We ran r2SCAN meta-GGA on VNb₂Si₆ (space group C222, #21) and found that its second-order elastic constant C11 is 381 GPa, its second-order elastic constant C12 is 74.1 GPa, its second-order elastic constant C13 is 69.2 GPa, its second-order elastic constant C22 is 344 GPa, its second-order elastic constant C23 is 93.6 GPa and its second-order elastic constant C33 is 462 GPa.
When CH₁₀Cl₃MnNO₂ (space group P2₁/c, #14) is calculated with r2SCAN+U+rVV10, the second-order elastic constant C44 is 9.3 GPa, the second-order elastic constant C55 is 6.3 GPa, the second-order elastic constant C66 is 9.1 GPa, the second-order elastic constant C15 is -2.3 GPa, the second-order elastic constant C25 is -1.9 GPa and the second-order elastic constant C35 is -1.7 GPa.
We ran r2SCAN meta-GGA on GaZnTm (space group P6₃/mmc, #194) and found that its second-order elastic constant C11 is 194 GPa, its second-order elastic constant C12 is 46.3 GPa, its second-order elastic constant C13 is 49.6 GPa, its second-order elastic constant C33 is 111 GPa and its second-order elastic constant C44 is 73.3 GPa.
When C₈H₆Br₂Cu₂N₄ (space group P2₁/c, #14) is calculated with r2SCAN+rVV10, the second-order elastic constant C44 is 12.4 GPa, the second-order elastic constant C55 is 9.1 GPa, the second-order elastic constant C66 is 22.0 GPa, the second-order elastic constant C15 is -3.5 GPa, the second-order elastic constant C25 is -0.6 GPa and the second-order elastic constant C35 is -6.0 GPa.